Relaxed structures from a DFT study of interstitial O in amorphous In-Ga-Zn oxide (In:Ga:Zn = 4:1:1)

They can include metastable forms and reference structures, such as a clean host or a free molecule. Learned potentials proposed many of the starting structures, and made any amorphous part.

A periodic cell (Ga12In48O103Zn12, charge -1, net moment 1 μB), relaxed in r2SCAN:
175
Lattice="13.0452 0 0 0 13.0452 0 0 0 13.0452" pbc="T T T"
O 3.303 8.415 0.109
O 9.638 2.43 0.337
O 9.941 5.43 0.329
Ga 2.522 12.705 0.294
O 0.865 9.678 0.429
In 12.675 11.478 0.446
O 5.385 6.002 0.457
O 7.682 7.99 0.539
O 7.047 3.447 0.579
O 0.352 6.824 0.642
O 12.429 4.245 0.665
O 6.105 9.962 0.787
O 8.588 11.149 0.763
In 6.603 12.12 0.774
O 2.551 1.416 0.899
O 10.923 8.194 1.045
Zn 10.656 0.939 1.242
In 4.145 10.126 1.262
O 2.27 4.377 1.387
O 12.623 1.584 1.483
In 4.356 4.427 1.465
In 8.799 4.114 1.566
In 11.529 6.129 1.61
O 7.504 0.797 1.709
O 4.622 12.188 1.695
Zn 6.545 6.814 1.849
In 1.729 8.041 1.753
O 1.591 12.121 1.853
In 8.03 9.564 1.987
Ga 12.395 3.286 2.29
O 11.964 11.068 2.387
Ga 6.458 2.075 2.576
O 4.76 2.728 2.608
O 10.623 3.68 2.665
O 7.998 5.718 2.685
In 1.396 1.006 2.75
O 3.116 9.368 2.81
O 2.537 6.551 2.933
Zn 1.006 10.683 2.931
In 11.388 9.046 2.962
O 10.141 0.628 3.079
Ga 1.666 4.854 3.083
O 12.9 5.243 3.097
O 5.318 5.503 3.214
O 6.976 8.197 3.245
O 7.1 11.182 3.18
O 7.734 3.245 3.349
O 0.405 8.804 3.272
O 0.748 2.889 3.502
O 10.839 6.917 3.454
O 9.391 9.241 3.582
In 4.496 12.711 3.637
In 8.244 12.874 3.667
O 6.16 0.832 4.045
Ga 6.777 4.752 4.147
In 8.813 7.089 4.093
In 11.399 12.231 4.113
O 0.165 0.127 4.309
O 2.973 0.888 4.32
In 9.728 2.85 4.321
In 3.897 6.405 4.497
In 6.279 9.676 4.544
Zn 3.86 2.819 4.595
O 2.731 4.493 4.567
Ga 3.314 9.522 4.673
O 1.845 10.812 4.719
O 4.577 10.972 4.802
In 11.953 5.809 4.906
O 11.652 10.162 5.024
O 4.798 8.252 5.1
O 8.444 1.414 5.233
O 9.567 11.999 5.193
Zn 0.02 2.361 5.269
O 5.776 3.55 5.359
O 10.198 4.715 5.35
O 7.452 5.991 5.364
In 0.496 9.19 5.501
O 11.169 2.109 5.633
O 2.373 8.22 5.648
In 9.601 9.896 5.639
In 1.513 12.578 5.838
In 6.545 1.613 6.016
O 12.505 7.478 5.995
O 0.017 4.361 6.12
O 9.588 7.727 6.073
O 7.545 10.045 6.105
O 6.184 12.643 6.628
In 9.771 0.781 6.722
O 0.886 1.362 6.699
O 3.453 2.928 6.682
In 2.022 4.511 6.733
O 3.868 5.756 6.681
Zn 4.517 11.741 6.757
In 10.959 3.803 7.11
O 0.921 10.678 7.081
In 8.285 6.478 7.225
In 3.91 7.829 7.238
O 11.596 12.898 7.163
Ga 7.384 11.423 7.284
In 5.202 4.167 7.411
O 2.961 12.641 7.426
In 11.287 8.112 7.536
O 4.23 9.978 7.476
Zn 2.725 1.544 7.795
O 9.362 2.553 7.782
O 6.519 2.497 7.882
O 9.823 9.704 7.873
O 8.734 12.489 7.994
Ga 12.7 1.066 8.147
O 9.843 5.345 8.157
O 6.925 5.198 8.38
O 12.329 9.854 8.367
O 12.105 2.787 8.508
O 5.585 7.685 8.451
In 2.439 10.276 8.525
In 10.948 11.488 8.531
O 12.306 6.813 8.745
O 2.396 8.115 8.697
O 1.815 4.735 8.906
O 7.099 10.504 8.931
O 8.233 7.638 9.02
In 8.407 3.758 9.149
O 1.33 1.516 9.213
O 4.297 2.967 9.261
Zn 5.391 9.444 9.263
Ga 8.632 9.406 9.419
Ga 5.823 1.98 9.528
O 5.906 0.172 9.655
In 1.171 6.71 9.67
Ga 6.576 6.718 9.722
O 12.17 12.945 9.719
In 10.939 5.842 9.945
In 0.353 3.342 10.017
In 7.813 12.359 10.036
O 9.594 11.087 10.103
Zn 12.73 9.876 10.197
O 3.921 10.355 10.204
O 1.338 10.958 10.211
O 5.082 5.629 10.531
In 1.282 12.995 10.492
O 9.901 4.147 10.592
In 3.367 4.227 10.604
O 7.047 2.897 10.662
O 12.738 5.14 10.968
O 0.74 8.362 10.968
O 5.814 8.295 11.099
In 4.767 12.112 11.1
O 8.96 0.578 11.213
Zn 11.001 0.654 11.193
O 7.67 5.974 11.155
O 10.804 7.401 11.286
O 3.22 0.437 11.426
O 2.502 6.059 11.41
O 8.556 9.169 11.376
O 12.2 2.178 11.519
O 6.664 11.258 11.639
O 1.704 3.27 11.665
In 2.277 9.667 11.713
O 11.762 10.243 11.864
In 6.346 4.577 11.968
In 4.344 7.047 11.969
Ga 6.861 9.349 12.197
In 9.797 10.931 12.176
In 10.949 3.699 12.287
In 9.04 7.126 12.3
O 4.456 3.613 12.432
O 5.847 0.695 12.548
In 7.771 1.733 12.512
In 12.325 8.281 12.524
O 0.806 12.877 12.477
Zn 4.139 1.751 12.714
In 1.12 5.066 12.739
O 3.369 11.192 12.692
Zn 0.688 1.896 12.866
O 10.971 12.629 12.902

A periodic cell (Ga12In48O103Zn12, charge -1, net moment 1 μB), relaxed in HSE06:
175
Lattice="13.0452 0 0 0 13.0452 0 0 0 13.0452" pbc="T T T"
O 3.308 8.425 0.104
O 9.634 2.424 0.338
Ga 2.487 12.707 0.269
O 9.939 5.426 0.356
O 0.865 9.682 0.421
In 12.667 11.469 0.438
O 7.08 3.465 0.55
O 5.389 5.999 0.467
O 7.709 7.999 0.541
O 0.371 6.824 0.644
O 12.428 4.257 0.658
O 8.572 11.123 0.731
O 6.111 9.962 0.786
In 6.61 12.121 0.771
O 2.541 1.405 0.893
O 10.968 8.181 1.062
Zn 10.654 0.933 1.243
In 4.156 10.132 1.255
O 2.29 4.411 1.389
O 12.618 1.599 1.47
In 4.371 4.423 1.459
In 8.8 4.111 1.58
In 11.54 6.136 1.608
O 7.499 0.786 1.733
In 1.734 8.057 1.749
O 4.656 12.166 1.716
O 1.56 12.128 1.829
Zn 6.564 6.815 1.85
In 8.031 9.567 1.991
Ga 12.392 3.292 2.289
O 11.957 11.048 2.374
Ga 6.465 2.058 2.609
O 4.782 2.735 2.597
In 1.373 1.001 2.739
O 10.613 3.639 2.673
O 7.999 5.711 2.698
O 3.122 9.38 2.793
Zn 0.99 10.704 2.939
O 2.517 6.58 2.955
In 11.393 9.034 2.965
O 10.14 0.576 3.071
Ga 1.668 4.882 3.075
O 12.894 5.228 3.099
O 5.313 5.5 3.228
O 7.131 11.168 3.196
O 6.988 8.203 3.251
O 0.405 8.806 3.262
O 7.735 3.246 3.359
O 0.727 2.868 3.502
O 10.84 6.898 3.458
O 9.4 9.225 3.571
In 4.492 12.705 3.638
In 8.254 12.861 3.675
O 6.149 0.819 4.062
In 8.82 7.088 4.093
In 11.388 12.201 4.1
Ga 6.775 4.754 4.155
O 0.162 0.065 4.277
O 2.964 0.877 4.288
In 9.725 2.861 4.343
In 3.895 6.408 4.492
In 6.282 9.672 4.544
Zn 3.857 2.836 4.589
O 2.723 4.503 4.557
Ga 3.315 9.515 4.655
O 1.84 10.793 4.727
O 4.579 10.964 4.788
In 11.957 5.808 4.911
O 11.648 10.14 5.017
O 4.796 8.252 5.087
O 8.443 1.409 5.235
O 9.574 11.988 5.195
Zn 0.012 2.407 5.29
O 5.774 3.538 5.362
O 10.226 4.705 5.368
O 7.487 5.975 5.368
In 0.503 9.162 5.468
O 11.156 2.115 5.646
O 2.382 8.216 5.64
In 9.593 9.891 5.629
In 1.507 12.575 5.797
In 6.543 1.596 6.017
O 12.497 7.478 5.994
O 0.04 4.377 6.122
O 9.589 7.733 6.074
O 7.544 10.06 6.093
O 6.164 12.637 6.643
In 9.754 0.793 6.739
O 0.847 1.329 6.684
O 3.431 2.939 6.685
In 2.036 4.535 6.739
O 3.879 5.755 6.666
Zn 4.499 11.719 6.75
In 10.95 3.797 7.127
O 0.913 10.626 7.085
In 8.311 6.47 7.227
In 3.905 7.822 7.232
O 11.555 12.912 7.196
Ga 7.378 11.426 7.284
In 5.205 4.157 7.41
O 2.936 12.64 7.362
In 11.307 8.159 7.53
O 4.198 9.966 7.486
Zn 2.671 1.526 7.735
O 9.361 2.562 7.81
O 6.505 2.485 7.859
O 9.815 9.713 7.87
O 8.709 12.504 7.996
Ga 12.682 1.067 8.156
O 9.856 5.345 8.175
O 6.938 5.194 8.374
O 12.325 9.888 8.374
O 12.127 2.803 8.501
O 5.543 7.676 8.476
In 2.423 10.221 8.542
In 10.935 11.487 8.54
O 2.383 8.085 8.682
O 12.295 6.876 8.765
O 1.824 4.746 8.902
O 7.09 10.51 8.928
O 8.203 7.646 8.995
O 1.324 1.508 9.206
In 8.434 3.79 9.173
O 4.349 3.041 9.267
Zn 5.381 9.435 9.282
Ga 8.614 9.409 9.404
Ga 5.841 2.003 9.521
O 5.907 0.2 9.689
In 1.165 6.701 9.684
Ga 6.573 6.711 9.711
O 12.172 12.95 9.723
In 0.366 3.351 10.013
In 10.973 5.857 9.951
In 7.803 12.366 10.039
O 9.581 11.101 10.101
Zn 12.737 9.864 10.204
O 3.91 10.357 10.216
O 1.347 10.957 10.207
In 1.278 12.987 10.475
In 3.379 4.245 10.614
O 9.934 4.18 10.606
O 5.094 5.641 10.557
O 7.07 2.913 10.652
O 12.798 5.178 10.927
O 0.756 8.365 10.979
O 5.815 8.302 11.12
In 4.761 12.112 11.1
O 8.943 0.582 11.216
Zn 11.003 0.658 11.199
O 7.671 5.976 11.151
O 10.809 7.37 11.329
O 3.213 0.421 11.426
O 2.525 6.06 11.423
O 8.557 9.168 11.358
O 12.19 2.209 11.512
O 6.649 11.264 11.634
O 1.707 3.285 11.657
In 2.276 9.677 11.728
O 11.752 10.227 11.873
In 6.351 4.581 11.963
In 4.359 7.052 11.986
Ga 6.874 9.359 12.198
In 9.798 10.925 12.163
In 10.931 3.695 12.31
In 9.032 7.11 12.295
O 4.468 3.609 12.434
In 7.768 1.741 12.507
In 12.338 8.276 12.53
O 0.784 12.874 12.451
O 5.861 0.699 12.568
Zn 4.143 1.744 12.723
In 1.13 5.073 12.735
O 3.365 11.2 12.705
Zn 0.675 1.899 12.853
O 10.968 12.615 12.897
